Simulation summary

FeCoPtNi (P4/mmm), neutral Pt_Fe center, 32-atom cell by DFT-PBE → mean outward NN displacement Δr around the defect 0.038 Å, largest displacement of a host atom 0.077 Å
ordered In0.5Al0.5As (R3m), neutral V_Al center (site 1 of 2), 32-atom cell by DFT-PBEsol → mean outward NN displacement Δr around the defect -0.266 Å, largest displacement of a host atom 0.803 Å
Cd2ZnSe2Te (Cm), neutral Se vacancy (next to 1 Cd and 3 Zn), 36-atom cell by DFT-PBEsol → mean outward NN displacement Δr around the defect 0.042 Å, largest displacement of a host atom 1.124 Å
AlN (aluminum nitride) (R-3m), neutral V_N center, under +0.8% of biaxial strain in the (111) plane, 32-atom cell by DFT-PBEsol → mean outward NN displacement Δr around the defect 0.000 Å, largest displacement of a host atom 0.024 Å
TaWS4 (P-6m2), neutral V_W center, 24-atom cell by PBE+D3(BJ) → mean outward NN displacement Δr around the defect 0.037 Å, largest displacement of a host atom 0.083 Å
MnZn (Pm-3m), neutral V_Zn center, 32-atom cell by DFT-PBEsol → mean outward NN displacement Δr around the defect -0.093 Å, largest displacement of a host atom 0.093 Å
MnFe2Al (R-3m), neutral Fe vacancy, 32-atom cell by DFT (LDA) → mean outward NN displacement Δr around the defect -0.086 Å, largest displacement of a host atom 0.148 Å
GeSi2N4 (Pm), neutral V_N center (site 1 of 8), 28-atom cell by DFT (LDA) → mean outward NN displacement Δr around the defect -0.109 Å, largest displacement of a host atom 0.429 Å
NbSiC2 (R3m), neutral V_Si center, 28-atom cell by DFT (r2SCAN) → mean outward NN displacement Δr around the defect 0.367 Å, largest displacement of a host atom 0.411 Å
Sc3InAl2N6 (C2), neutral Sc-on-Al antisite (site 2 of 2), 36-atom cell by DFT (r2SCAN) → mean outward NN displacement Δr around the defect 0.082 Å, largest displacement of a host atom 0.088 Å
In4TeSe2S (R3m), neutral In vacancy (site 3 of 4), 32-atom cell by PBE+D3(BJ) → mean outward NN displacement Δr around the defect -0.733 Å, largest displacement of a host atom 1.320 Å
ordered Ta0.5Nb0.5Al3 (C2/m), neutral Nb_Al center (next to 8 Al, 3 Nb and 1 Ta), 24-atom cell by DFT-PBEsol → mean outward NN displacement Δr around the defect -0.004 Å, largest displacement of a host atom 0.052 Å